formula & symmetry & case & theory & remark & result \\
\hline
6-layer WS2 with the layer registry AbA/BcB/CaC/BcB/CaC/AbA & - & registry given bottom first, anions in caps & rev-vdW-DF2 & not checked against measurements & out-of-plane distance between the interfacial atomic planes of layers 1 and 2 from the bottom 3.051 Å; out-of-plane distance between the interfacial atomic planes of layers 2 and 3 from the bottom 3.050 Å; out-of-plane distance between the interfacial atomic planes of layers 3 and 4 from the bottom 3.051 Å; out-of-plane distance between the interfacial atomic planes of layers 4 and 5 from the bottom 3.051 Å; out-of-plane distance between the interfacial atomic planes of layers 5 and 6 from the bottom 3.051 Å \\
HfZrO4 & Pc & interstitial O, net spin 1 μB at charge +1 and 0 μB at charge 0 & DFT-HSE06 & one charge is never the lowest (negative U); such energies were too low in their lab check & Eem for electron capture at q = +1 (vertical, if radiative) 3.47 eV \\
an O vacancy near the interface of amorphous La2O3 on amorphous HfO2 & - & 0.5 Å into the amorphous La2O3 from interface 1, total charge 0, reaction: the O vacancy + H2 → 2 H on its cations & DFT-HSE06 & one path at one site in one model; the H2 is bound to the site; a doubtful saddle; no saddle lies above both ends; not checked against measurements & TS energy referenced to the separated reactants, neutral site and gas-phase H2 0.29 eV \\
Si2H6 adsorbed on Ni/Si-terminated NiSi(111) precovered with 1.9 dmap per nm² & - & 1.54 nm² cell, dmap: 1-dimethylamino-2-propoxide & optB88-vdW//rev-vdW-DF2 & the layer has a lower arrangement that the search missed; a rough estimate, and no saddle & energy barrier for the molecule to penetrate the adlayer, relative to the gas phase 0.58 eV \\
missing oxygen atom near the interface of o-HfO2(100) on a-SiO2 & - & site in the amorphous SiO2 film, 2.1 Å off interface 2, CN = 2 (Si) & DFT-r2SCAN & one site in one model; not converged with the cell's size; the same calculation in HSE06 missed its lab check & effective correlation energy U_eff at charge state +1 -1.60 eV \\
gaseous CuHCl & - & name: chlorohydridocopper & binary-encounter-Bethe (BEB) theory on G0W0 levels//ωB97X-D3(BJ) & not checked against measurements & maximum total EI cross section 7.22 Å²; electron energy E_max at peak ionization cross section 79 eV \\
cubic yttrium(III) oxide & - & Sc substituting for Y (Sc_Y), charge 0, on the Y site with 6 O at 2.28 Å, atom: Y with 6 O at 2.24 to 2.34 Å, 4.0 Å from the defect & PBEsol ΔSCF on r2SCAN geometries & such values missed their lab check, which had only other elements & Y 3d core-level shift relative to the same site in the perfect crystal 0.01 eV; Y 3d BE shift referenced to the mean over Y sites in the pristine host -0.01 eV \\
monoclinic zirconium oxide & No. 14 & complex of Nb substituting for Zr and N substituting for O (Nb_Zr–N_O), ground-state configuration in each charge state & DFT-HSE06 & not checked against measurements & change in defect formation energy at -1.5% volumetric strain under hydrostatic deformation, charge state 0 -52 meV; change in defect formation energy at +1.5% volumetric strain under hydrostatic deformation, charge state 0 55 meV; formation enthalpy change of the defect in charge state 0 with -2% equibiaxial strain in the (001) plane -138 meV; formation enthalpy change of the defect in charge state 0 with +2% equibiaxial strain in the (001) plane 132 meV; change in defect formation energy at -1% strain under uniaxial stress along [100], charge state 0 -18 meV; change in defect formation energy at +1% strain under uniaxial stress along [100], charge state 0 21 meV \\
gallium zinc oxide (amorphous, 5 Ga per 1 Zn) & - & Ga atom (bonded to 5 O; 2.84 Å from the defect) at interstitial H (charge +1; as a hydroxyl; nearest metals Ga at 2.4 Å, Ga at 2.4 Å, Ga at 2.8 Å, Ga at 3.0 Å and Ga at 3.1 Å) & DFT-r2SCAN & such values missed their lab check; a learned potential made the glass & ⁷¹Ga quadrupole coupling constant (C_Q) 21.2 MHz; quadrupolar asymmetry parameter ηQ 0.13 \\
rearranged form of amorphous InGaZnO4 with OH, then modified (added HCl: 0.9 per nm²) & - & recoil ejection of InCl from the surface, kick along the outward normal to the group InCl as a whole, which has 5 In-O bonds to the surface and whose In lies 1.94 Å below the highest atom, 1.16 nm² cell at 0 K & r2SCAN molecular dynamics & not checked against measurements; may be off, as the trajectory didn't conserve energy well; a learned potential made the glass & outward translational energy of desorbed InCl(OH)2 (estimated, 10.08 eV recoil) 0.59 eV \\
RuSi & Pm-3m & under a constant hydrostatic tension of 2 GPa, in shear on (110) along [001], other stresses relaxed, stress and strain counted from the hydrostatic state & DFT-r2SCAN & past the first instability in r2SCAN & minimum acoustic wave modulus ρv_min² (14% shear strain) 60.1 GPa; minimum acoustic wave modulus ρv_min² (21% shear strain) 29.6 GPa \\
Ge on Si's site near the interface of SiO2 on Si0.75Ge0.25(001) strained to Si & - & site in the amorphous SiO2 film, 2.2 Å off interface 1, CN = 4 (O) & TASK & one site in one model; shallow levels aren't counted & charge state stable throughout the band gap of Si0.75Ge0.25 0.00 e \\